Computed values

Ba2Cu2HfS5 (010) surface (C2/m, No. 12), thickness t = 7.8 Å by vdW-DF-C09 -> E_vac − E_CBM 2.58 eV
ordered GaP0.5As0.5, film, in (110) orientation,, thickness ≈ 10 Å, N substituted for the outermost As by GGA-PBEsol (remark: doubtful: the cells may differ in a second way, such as a distortion that only some of them made, so their differences needn't come from the stated change) -> E_vac − E_CBM 4.50 eV
BaOsFeO6 (11-20) surface (P312, No. 149), thickness t = 7.6 Å by HSE12 (remark: doubtful: this k-mesh is coarse for a metal) -> E_vac − E_CBM 5.04 eV
Al3PAs2 (100) surface (C2, No. 5), thickness t = 11.9 Å by r²SCAN -> E_vac − E_CBM 4.28 eV
RbO3 (001) surface (P21/c, No. 14), thickness t = 7.4 Å by r²SCAN -> E_vac − E_CBM 3.55 eV
FrSnTe3 (P-1), (001) surface, 7.1 Å film by MS0 -> E_vac − E_CBM 3.24 eV
MgTe (010) surface (Pmmn, No. 59), thickness t = 21.0 Å by HISS+SOC -> E_vac − E_CBM 2.98 eV
theta-Al2O3 (C2/m), (100) surface, 5.7 Å film by HSE06@PBE -> E_vac − E_CBM 2.16 eV; vs experiment: Al2O3 (phase not stated): electron affinity 1.92 eV
InAl3P2Sb2 (11-20) surface (P3m1, No. 156), thickness t = 10.4 Å by r²SCAN -> E_vac − E_CBM 3.86 eV
YWN3 (C2/m), (010) surface, 7.1 Å film by HSE -> E_vac − E_CBM 3.33 eV
GaAl4AsSb4 (R3m), (11-20) surface, 6.4 Å film by PBEsol+D3(BJ) -> E_vac − E_CBM 4.76 eV
AgAt (110) surface (F-43m, No. 216), thickness t = 11.7 Å by HLE17 (remark: doubtful: the cells may differ in a second way, such as a distortion that only some of them made, so their differences needn't come from the stated change) -> E_vac − E_CBM 5.52 eV
La2CrO6 (001) surface (C2/c, No. 15), thickness t = 12.0 Å by r²SCAN -> E_vac − E_CBM 3.20 eV
YLuS3 (110) surface (Cmcm, No. 63), thickness t = 10.7 Å by GGA-PBEsol -> E_vac − E_CBM 4.57 eV
aragonite CaCO3 (Pnma), (001) surface, 4.0 Å film by r²SCAN -> E_vac − E_CBM 0.96 eV
KAuS3 (001) surface (C2/c, No. 15), thickness t = 13.8 Å by HISS -> E_vac − E_CBM 2.47 eV
CsCdBiBr6 (P312), (11-20) surface, 14.5 Å film by HSE -> E_vac − E_CBM 3.36 eV
CuSO4 (P21/m, No. 11), free-standing 2D crystal, 3L by r²SCAN+D3(BJ) (remark: not the ground state) -> E_vac − E_CBM 6.60 eV
KHoS2 (11-20) surface (R-3m, No. 166), thickness t = 6.0 Å by GGA-PBEsol (remark: not the ground state) -> E_vac − E_CBM 3.81 eV
CdZn2SeTe2 (100) surface (I-4m2, No. 119), thickness t = 8.6 Å by HSEsol -> E_vac − E_CBM 3.67 eV
BaCu2HfSe4 (001) surface (I222, No. 23), thickness t = 12.7 Å by TM -> E_vac − E_CBM 3.45 eV
Ga3NP2 (I-4m2), (100) surface, 7.3 Å film by HSEsol -> E_vac − E_CBM 4.20 eV
MgAl2GeN4 (100) surface (I-42m, No. 121), thickness t = 9.0 Å by HSE -> E_vac − E_CBM 5.79 eV
AlSiP3 (100) surface (Pnma, No. 62), thickness t = 11.7 Å by r²SCAN (remark: doubtful: the cells may differ in a second way, such as a distortion that only some of them made, so their differences needn't come from the stated change) -> E_vac − E_CBM 5.03 eV